cubic Y2O3 (space group Ia-3), nitrogen atom occupying an oxygen lattice site neighboring a nitrogen atom occupying an oxygen lattice site, charge +2, spin 1, about C2 symmetry, nucleus: Y with 5 O at 2.17 to 2.28 Å and 1 N at 2.56 Å, 2.56 Å from the atom with the most spin, mean of 4 alike by DD-PBE0 on HSE06 geometries (remark: the isotropic part lacks core polarization) → isotropic HFCC of ⁸⁹Y -9.55 MHz, A_dip(⁸⁹Y) (A∥ = A_iso + 2A_dip) -1.33 MHz